Simulation summary

CuCNS (P63mc), +2.25% shear strain between [0001] and [11-20] | HSE06 hybrid DFT | effective mass of electrons 0.79 mₑ
trigonal CaAg2S2 (P-3m1, No. 164), at 10 GPa | DFT-LDA | effective mass of electrons 0.16 mₑ
monoclinic C5H5FIN (P21/m, No. 11) | HSE06+D3 (remark: doubtful) | effective mass of electrons 2.39 mₑ
monoclinic Li2HgGeTe2S2 (C2, No. 5) | r2SCAN meta-GGA | effective mass of electrons 0.57 mₑ